{"formula": "Si-F scission by OH⁻ (aq., Si(SiH3)3-F cluster for post-halogen-etch Si)", "case": "no further explicit waters, etchant at 1 mol/L, associative path", "xc": "LC-ωPBE-D3(BJ)/SMD//B3LYP-D4", "remark": "this method missed its lab check; with so few waters the separated reactants lie too high, so the etchant seems too reactive", "G_rel of the reactant complex (RC) at 25 °C, with the infinitely separated reactants set to zero [kJ mol⁻¹]": 21.9, "G(adduct intermediate) − G(separated reactants) at 25 °C [kJ mol⁻¹]": -66.8, "G(TS2) − G(separated reactants) for the Si–F bond-breaking step at 25 °C [kJ mol⁻¹]": -41.7, "ΔG of the product complex vs. separated reactants (25 °C) [kJ mol⁻¹]": -70.0}
{"formula": "the aqueous cleavage of the Si-Br bond of SiH3-Br by water (helped by HF)", "case": "3 further explicit waters, etchant at 1 mol/L, associative path", "xc": "LC-ωPBE-D3(BJ)/SMD//B3LYP-D4", "remark": "this method missed its lab check", "G_rel of the reactant complex (RC) at 25 °C, with the infinitely separated reactants set to zero [kJ mol⁻¹]": 30.4, "G(adduct intermediate) − G(separated reactants) at 25 °C [kJ mol⁻¹]": 15.8, "G_rel of the second TS (Si–Br bond rupture with 2 H transfers, 25 °C, isolated reactants = 0) [kJ mol⁻¹]": 17.9, "ΔG of the product complex vs. separated reactants (25 °C) [kJ mol⁻¹]": -5.1}
{"formula": "oxidation of the silicon model compound SiH2(SiH3)–H at the Si–H bond with HO2⁻ in water", "case": "3 further explicit waters, etchant at 1 mol/L, multistep oxidation", "xc": "ωB97M-V/C-PCM//B3LYP-D4", "remark": "this method missed its lab check", "G_rel of the reactant complex (RC) at 25 °C, with the infinitely separated reactants set to zero [kJ mol⁻¹]": 22.5, "ΔG of TS1 for Si-O bond formation at 25 °C with respect to the separate reactants [kJ mol⁻¹]": 24.4, "G(adduct intermediate) − G(separated reactants) at 25 °C [kJ mol⁻¹]": 12.9, "free energy of the second transition state (H–O bond forming, Si–H and O–O bonds breaking, hydrogen transfer) with respect to the isolated reactants at 25 °C [kJ mol⁻¹]": 77.7, "ΔG of the product complex vs. separated reactants (25 °C) [kJ mol⁻¹]": -417.8}
{"formula": "the aqueous cleavage of the Si-O bond of SiF3-OSO2OH (a cluster model of SiO2 in sulfuric acid) by H3PO4", "case": "3 further explicit waters, etchant at 1 mol/L, associative path", "xc": "ωB97M-V/SMD//B3LYP-D4", "remark": "this method missed its lab check", "G_rel of the reactant complex (RC) at 25 °C, with the infinitely separated reactants set to zero [kJ mol⁻¹]": -39.1, "ΔG of TS1 for Si-O bond formation at 25 °C with respect to the separate reactants [kJ mol⁻¹]": -31.0, "Gibbs energy change from the separated reactants to the first intermediate (adduct) at 25 °C [kJ mol⁻¹]": -57.1, "ΔG_TS2 relative to the free reactants (Si-O bond forming, T = 25 °C) [kJ mol⁻¹]": -39.2, "ΔG(IM2) relative to isolated reactants (adduct, T = 25 °C) [kJ mol⁻¹]": -70.1, "G_rel of the 3rd TS (Si–O bond scission with H transfer, T = 25 °C, zero at isolated reactants) [kJ mol⁻¹]": -32.9}
{"formula": "Sn–O bond cleavage in Sn(CH3)(OH)2-OSn(OH)2CH3 (tin-oxo photoresist cluster model) by HBr in aqueous solution", "case": "3 further explicit waters, etchant at 1 mol/L, its parts already together, a path on which the metal first binds the new group", "xc": "r²SCAN-D4/SMD//B3LYP-D4", "remark": "this method missed its lab check; includes the metal's uptake of water; the metal may hold too few waters; forms with a further bridge, which can be much lower, were left out", "G_rel of the reactant complex (RC) at 25 °C, with the infinitely separated reactants set to zero [kJ mol⁻¹]": -39.4, "ΔG of TS1 for Sn-Br bond formation at 25 °C with respect to the separate reactants [kJ mol⁻¹]": -21.2, "Gibbs free energy of the intermediate (bond intact, new non-water ligand on the metal) relative to the separated reactants at 25 °C [kJ mol⁻¹]": -65.0, "ΔG of the product complex vs. separated reactants (25 °C) [kJ mol⁻¹]": -41.9}
{"formula": "the aqueous cleavage of the Si-O bond of Si(OSiH3)F2-OSiH3 (a cluster model of SiO2) by H2F3⁻", "case": "3 further explicit waters, etchant at 1 mol/L, associative path", "xc": "ωB97M-V/SMD//B3LYP-D4", "remark": "this method missed its lab check", "G_rel of the reactant complex (RC) at 25 °C, with the infinitely separated reactants set to zero [kJ mol⁻¹]": 18.1, "Gibbs energy of activation for TS1 measured from the separated reactants (Si-F formation and H transfer, 25 °C) [kJ mol⁻¹]": 32.3, "Gibbs energy change from the separated reactants to the first intermediate (adduct) at 25 °C [kJ mol⁻¹]": 3.5, "G(TS2) − G(separated reactants) at 25 °C (TS2: Si–F formation + 2 H transfers) [kJ mol⁻¹]": 24.9, "ΔG(IM2) relative to isolated reactants (adduct, T = 25 °C) [kJ mol⁻¹]": -3.0, "G(INT3, adduct) − G(separated reactants) at 25 °C [kJ mol⁻¹]": -1.8}
{"formula": "aqueous oxidation of the Si-As bond of Si(OH)3-AsH2 (a cluster model of arsenic-doped silicon) by H2O2", "case": "3 further explicit waters, etchant at 1 mol/L, multistep oxidation", "xc": "r²SCAN-D4/SMD//B3LYP-D4", "remark": "this method missed its lab check", "G_rel of the reactant complex (RC) at 25 °C, with the infinitely separated reactants set to zero [kJ mol⁻¹]": 12.1, "Gibbs energy change from the separated reactants to the first intermediate (adduct) at 25 °C [kJ mol⁻¹]": 56.5, "ΔG(IM2) relative to isolated reactants (adduct, T = 25 °C) [kJ mol⁻¹]": 48.9, "Gibbs energy of the third transition state relative to the separated reactants (As-O forms, Si-As breaks, O-O breaks and H transfer, 25 °C) [kJ/mol]": 53.1, "ΔG of the product complex vs. separated reactants (25 °C) [kJ mol⁻¹]": -380.2}
{"formula": "aqueous cleavage of the Ge-Si bond of Ge(OSiH3)2(SiH3)-SiH3 (a cluster model of SiGe under its native oxide) by HF", "case": "3 further explicit waters, etchant at 1 mol/L, associative path", "xc": "r²SCAN-D4/SMD//B3LYP-D4", "remark": "this method missed its lab check", "G_rel of the reactant complex (RC) at 25 °C, with the infinitely separated reactants set to zero [kJ mol⁻¹]": 26.5, "G(adduct intermediate) − G(separated reactants) at 25 °C [kJ mol⁻¹]": 45.0, "free energy of the second transition state (Ge–Si bond breaking and hydrogen transfer) with respect to the isolated reactants at 25 °C [kJ mol⁻¹]": 150.3, "ΔG of the product complex vs. separated reactants (25 °C) [kJ mol⁻¹]": 2.8}
{"formula": "splitting of the silicon–nitrogen bond of Si(OH)2-NH in the Si(OH)2NH(SiH2NH) ring, a molecular model of silicon nitride, on reaction with H3PO4 in water", "case": "3 further explicit waters, etchant at 1 mol/L, associative path", "xc": "LC-ωPBE-D3(BJ)/SMD//B3LYP-D4", "remark": "this method missed its lab check", "G_rel of the reactant complex (RC) at 25 °C, with the infinitely separated reactants set to zero [kJ mol⁻¹]": 1.9, "G(adduct intermediate) − G(separated reactants) at 25 °C [kJ mol⁻¹]": -53.9, "G(TS2) − G(separated reactants) for the Si–N bond-breaking step at 25 °C [kJ mol⁻¹]": -49.1, "ΔG of the product complex vs. separated reactants (25 °C) [kJ mol⁻¹]": -119.8}
{"formula": "Si-Si bond cleavage in Si(SiH3)(OH)2-SiH3 (a cluster model of silicon) by HF in aqueous solution", "case": "3 further explicit waters, etchant at 1 mol/L, associative path", "xc": "LC-ωPBE-D3(BJ)/SMD//B3LYP-D4", "remark": "this method missed its lab check", "G_rel of the reactant complex (RC) at 25 °C, with the infinitely separated reactants set to zero [kJ mol⁻¹]": 20.2, "free energy of activation from the separated reactants to the first transition state at 25 °C (Si–F bond formation with 2 hydrogen transfers) [kJ mol⁻¹]": 56.5, "G(adduct intermediate) − G(separated reactants) at 25 °C [kJ mol⁻¹]": 40.1, "Gibbs free energy of TS2 (Si–Si cleavage with 2 H transfers) relative to the separated reactants at 25 °C [kJ mol⁻¹]": 91.0, "ΔG of the product complex vs. separated reactants (25 °C) [kJ mol⁻¹]": -100.9}
{"formula": "cleavage of the Ge–Si bond by aqueous OH⁻ in the Ge(OH)2F-SiH3 cluster model of SiGe", "case": "3 further explicit waters, etchant at 1 mol/L, associative path", "xc": "LC-ωPBE-D3(BJ)/SMD//B3LYP-D4", "remark": "this method missed its lab check", "G_rel of the reactant complex (RC) at 25 °C, with the infinitely separated reactants set to zero [kJ mol⁻¹]": 4.9, "Gibbs energy of activation for TS1 measured from the separated reactants (Ge-O formation and H transfer, 25 °C) [kJ mol⁻¹]": 22.7, "G(adduct intermediate) − G(separated reactants) at 25 °C [kJ mol⁻¹]": -20.7, "free energy of the second transition state (Ge–Si bond breaking and hydrogen transfer) with respect to the isolated reactants at 25 °C [kJ mol⁻¹]": 103.6, "ΔG of the product complex vs. separated reactants (25 °C) [kJ mol⁻¹]": -50.7}
{"formula": "aqueous cleavage of the Ti-N bond of Ti(NH2)3-NHTi(NH2)3 (a cluster model of a nitrogen-rich nitride of Ti) by acid hydrolysis with H3O⁺", "case": "3 further explicit waters, etchant at 1 mol/L, hydrolysis", "xc": "ωB97M-V/SMD//B3LYP-D4", "remark": "this method missed its lab check; includes the metal's uptake of water; the metal may hold too few waters; forms with a further bridge, which can be much lower, were left out", "G_rel of the reactant complex (RC) at 25 °C, with the infinitely separated reactants set to zero [kJ mol⁻¹]": -437.7, "Gibbs free energy of activation for Ti–N bond cleavage at 25 °C relative to the separated reactants [kJ mol⁻¹]": -387.4, "ΔG of the product complex vs. separated reactants (25 °C) [kJ mol⁻¹]": -423.6}
{"formula": "the aqueous cleavage of the Si-Cl bond of SiCl(OH)2-Cl by water", "case": "3 further explicit waters, in pure water, associative path", "xc": "DLPNO-CCSD(T)/CBS//B3LYP-D4 plus ωB97M-V/SMD solvation", "remark": "this method missed its lab check", "G_rel of the reactant complex (RC) at 25 °C, with the infinitely separated reactants set to zero [kJ mol⁻¹]": 7.8, "ΔG of TS1 for Si-O bond formation at 25 °C with respect to the separate reactants [kJ mol⁻¹]": 38.4, "G(adduct intermediate) − G(separated reactants) at 25 °C [kJ mol⁻¹]": 22.8, "ΔG of the product complex vs. separated reactants (25 °C) [kJ mol⁻¹]": -20.5}
{"formula": "oxidation of the Si-Si bond in the SiGe cluster model Si(GeH3)(SiH3)(OH)-SiH3 by aqueous H2O2", "case": "3 further explicit waters, etchant at 1 mol/L, multistep oxidation", "xc": "ωB97M-V/SMD//B3LYP-D4", "remark": "this method missed its lab check", "G_rel of the reactant complex (RC) at 25 °C, with the infinitely separated reactants set to zero [kJ mol⁻¹]": 19.5, "G(adduct intermediate) − G(separated reactants) at 25 °C [kJ mol⁻¹]": 76.7, "TS2 free energy at 25 °C referenced to infinitely separated reactants (Si-O bond making, Si-Si and O-O bond breaking, 2 H transfers) [kJ mol⁻¹]": 105.9, "ΔG of the product complex vs. separated reactants (25 °C) [kJ mol⁻¹]": -500.6}
{"formula": "the aqueous cleavage of the Si-H bond of SiH(SiH3)2-H (a cluster model of silicon) by two HF", "case": "3 further explicit waters, etchant at 1 mol/L, its parts already together, associative path", "xc": "r²SCAN-D4/SMD//B3LYP-D4", "remark": "this method missed its lab check", "G_rel of the reactant complex (RC) at 25 °C, with the infinitely separated reactants set to zero [kJ mol⁻¹]": 30.7, "free energy of activation from the separated reactants to the first transition state at 25 °C (Si–F bond formation with 4 hydrogen transfers) [kJ mol⁻¹]": 83.3, "G(adduct intermediate) − G(separated reactants) at 25 °C [kJ mol⁻¹]": 83.3, "ΔG of the product complex vs. separated reactants (25 °C) [kJ mol⁻¹]": -20.3}
{"formula": "Hf–O bond-breaking reaction between HF2⁻ and Hf(OH)3-OSi(OH)3 (hafnium silicate in the cluster approximation) under aqueous conditions", "case": "3 further explicit waters, etchant at 1 mol/L, a path on which the metal first binds the new group", "xc": "LC-ωPBE-D3(BJ)/SMD//B3LYP-D4", "remark": "this method missed its lab check; includes the metal's uptake of water; the metal may hold too few waters; forms with a further bridge, which can be much lower, were left out", "G_rel of the reactant complex (RC) at 25 °C, with the infinitely separated reactants set to zero [kJ mol⁻¹]": -55.5, "ΔG of TS1 for Hf-F bond formation at 25 °C with respect to the separate reactants [kJ mol⁻¹]": -20.2, "ΔG(INT1) at 25 °C relative to separated reactants (scissile bond intact, incoming non-water ligand coordinated to the metal) [kJ mol⁻¹]": -96.1, "ΔG_TS2 relative to the free reactants (Hf-F bond forming, T = 25 °C) [kJ mol⁻¹]": -38.2, "ΔG(separated reactants → Int2) at 25 °C, with the bond still intact and a new ligand other than water on the metal [kJ mol⁻¹]": -112.0, "G_rel of the 3rd TS (2 H transfers, T = 25 °C, separated reactants as reference) [kJ mol⁻¹]": -76.1}
{"formula": "wet-etch reaction in which liquid water breaks the Si-Si bond of silicon modeled as a SiF3-SiH3 cluster", "case": "3 further explicit waters, in pure water, associative path", "xc": "r²SCAN-D4/SMD//B3LYP-D4", "remark": "this method missed its lab check", "G_rel of the reactant complex (RC) at 25 °C, with the infinitely separated reactants set to zero [kJ mol⁻¹]": 19.1, "Gibbs energy of activation for TS1 measured from the separated reactants (Si-O formation and H transfer, 25 °C) [kJ mol⁻¹]": 46.7, "G(adduct intermediate) − G(separated reactants) at 25 °C [kJ mol⁻¹]": 10.8, "Gibbs free energy of TS2 (Si–Si cleavage with 3 H transfers) relative to the separated reactants at 25 °C [kJ mol⁻¹]": 87.8, "ΔG of the product complex vs. separated reactants (25 °C) [kJ mol⁻¹]": -94.8}
{"formula": "aqueous oxidation of the Si-Si bond of SiH-Si across the dimer of a nine-atom cage cut from Si(100) and capped with H (a cluster model of silicon) by H2O2", "case": "3 further explicit waters, etchant at 1 mol/L, multistep oxidation", "xc": "r²SCAN-D4/SMD//B3LYP-D4", "remark": "this method missed its lab check", "G_rel of the reactant complex (RC) at 25 °C, with the infinitely separated reactants set to zero [kJ mol⁻¹]": 25.9, "Gibbs free energy of the intermediate (bond intact) relative to the separated reactants at 25 °C [kJ mol⁻¹]": 93.2, "free energy of the second transition state (formation of the Si-O bond with cleavage of the Si-Si and O-O bonds) with respect to the isolated reactants at 25 °C [kJ mol⁻¹]": 90.4, "ΔG of the product complex vs. separated reactants (25 °C) [kJ mol⁻¹]": -439.1}
{"formula": "the aqueous cleavage of the Si-Br bond of SiH2(SiH3)-Br (a cluster model of silicon after a halogen's etch) by acid hydrolysis with H3O⁺", "case": "3 further explicit waters, etchant at 1 mol/L, associative path", "xc": "r²SCAN-D4/SMD//B3LYP-D4", "remark": "this method missed its lab check; probably too high, as the hydronium must stay beside the bond", "G_rel of the reactant complex (RC) at 25 °C, with the infinitely separated reactants set to zero [kJ mol⁻¹]": 36.8, "G(adduct intermediate) − G(separated reactants) at 25 °C [kJ mol⁻¹]": 46.0, "free energy of the second transition state (Si–Br bond breaking and hydrogen transfer) with respect to the isolated reactants at 25 °C [kJ mol⁻¹]": 48.8, "ΔG of the product complex vs. separated reactants (25 °C) [kJ mol⁻¹]": 40.8}
{"formula": "the aqueous cleavage of the Ga-As bond of Ga(OH)2(H2O)-AsH2 (a cluster model of GaAs) by H2SO4", "case": "3 further explicit waters, etchant at 1 mol/L, its parts already together, a path on which the metal first binds the new group", "xc": "ωB97M-V/SMD//B3LYP-D4", "remark": "this method missed its lab check; includes the metal's uptake of water; the metal may hold too few waters", "G_rel of the reactant complex (RC) at 25 °C, with the infinitely separated reactants set to zero [kJ mol⁻¹]": -38.0, "ΔG(TS1) vs. separated reactants (H transfer, 25 °C) [kJ mol⁻¹]": 21.4, "Gibbs energy of the first intermediate relative to the separated reactants (with the bond whole and no new group other than water on the metal, 25 °C) [kJ/mol]": -7.4, "ΔG_TS2 relative to the free reactants (Ga-O bond forming, T = 25 °C) [kJ mol⁻¹]": -3.0, "ΔG(separated reactants → Int2) at 25 °C, with the bond still intact and a new ligand other than water on the metal [kJ mol⁻¹]": -36.0, "G_rel of the 3rd TS (Ga-As bond-breaking step, T = 25 °C, zero at isolated reactants) [kJ mol⁻¹]": -29.0}
{"formula": "the aqueous oxidation of the Si-C bond of SiF3-CH3 (a cluster model of a low-k organosilicate) by H2O2 with F⁻", "case": "3 further explicit waters, etchant at 1 mol/L, its parts already together, multistep oxidation", "xc": "r²SCAN-D4/SMD//B3LYP-D4", "remark": "this method missed its lab check", "G_rel of the reactant complex (RC) at 25 °C, with the infinitely separated reactants set to zero [kJ mol⁻¹]": 24.7, "Gibbs energy of activation for TS1 measured from the separated reactants (Si-O formation and H transfer, 25 °C) [kJ mol⁻¹]": 33.1, "G(adduct intermediate) − G(separated reactants) at 25 °C [kJ mol⁻¹]": 20.3, "Gibbs energy of the second transition state relative to the separated reactants (Si-O forms, C-O forms, Si-C breaks, O-O breaks and H transfer, 25 °C) [kJ/mol]": 80.1, "ΔG of the product complex vs. separated reactants (25 °C) [kJ mol⁻¹]": -346.2}
{"formula": "Si nitride Si-N bond cleavage by F⁻ (SiF3-NH2 cluster, water as solvent)", "case": "3 further explicit waters, etchant at 1 mol/L, associative path", "xc": "DLPNO-CCSD(T)/CBS//B3LYP-D4 plus ωB97M-V/SMD solvation", "remark": "this method missed its lab check", "G_rel of the reactant complex (RC) at 25 °C, with the infinitely separated reactants set to zero [kJ mol⁻¹]": 41.8, "Gibbs energy change from the separated reactants to the first intermediate (adduct) at 25 °C [kJ mol⁻¹]": -25.9, "ΔG_TS2 relative to the free reactants (Si-O bond forming, T = 25 °C) [kJ mol⁻¹]": 16.0, "ΔG(IM2) relative to isolated reactants (adduct, T = 25 °C) [kJ mol⁻¹]": 18.8, "G(INT3, adduct) − G(separated reactants) at 25 °C [kJ mol⁻¹]": -68.9, "ΔG‡ of TS4 (Si–N bond scission) measured from the separated reactants at 25 °C [kJ mol⁻¹]": -35.1}
{"formula": "Si–Si bond cleavage by aqueous F⁻ at the (100)-like SiHF-Si edge site of the H-terminated Si10 cage cluster", "case": "3 further explicit waters, etchant at 1 mol/L, associative path", "xc": "ωB97M-V/SMD//B3LYP-D4", "remark": "this method missed its lab check", "G_rel of the reactant complex (RC) at 25 °C, with the infinitely separated reactants set to zero [kJ mol⁻¹]": 34.4, "Gibbs energy change from the separated reactants to the first intermediate (adduct) at 25 °C [kJ mol⁻¹]": 0.6, "Gibbs free energy change at 25 °C from the separated reactants to the second intermediate, with the bond broken and a new group bonded to the central atom [kJ mol⁻¹]": 35.7, "Gibbs energy ΔG of transition state 3 (silicon–oxygen bond formation) at 25 °C with respect to the reactants at infinite separation [kJ mol⁻¹]": 43.9, "free energy of the third intermediate, with the bond cleaved and a new group attached to the centre, with respect to the isolated reactants at 25 °C [kJ mol⁻¹]": 39.2, "TS4 Gibbs energy ΔG referenced to the separate reactants at 25 °C (transfer of hydrogen) [kJ mol⁻¹]": 46.9}
{"formula": "aqueous cleavage of the Si-N bond of Si(NHSiH3)2F-NHSiH3 (a cluster model of silicon nitride) by H2O2 (keeping its O-O bond)", "case": "3 further explicit waters, etchant at 1 mol/L, associative path", "xc": "ωB97M-V/SMD//B3LYP-D4", "remark": "this method missed its lab check", "G_rel of the reactant complex (RC) at 25 °C, with the infinitely separated reactants set to zero [kJ mol⁻¹]": 30.8, "Gibbs energy change from the separated reactants to the first intermediate (adduct) at 25 °C [kJ mol⁻¹]": 70.9, "ΔG(IM2) relative to isolated reactants (adduct, T = 25 °C) [kJ mol⁻¹]": 28.7, "G(INT3, adduct) − G(separated reactants) at 25 °C [kJ mol⁻¹]": 27.0, "G_rel of the 3rd TS (Si-N bond-breaking step, T = 25 °C, zero at isolated reactants) [kJ mol⁻¹]": 40.2, "ΔG of the product complex vs. separated reactants (25 °C) [kJ mol⁻¹]": -1.3}